Calculations on TiVSi4 [Amm2] with MACE-MPA-0 (machine-learned potential) yield a volume of 13.5 Å³/atom.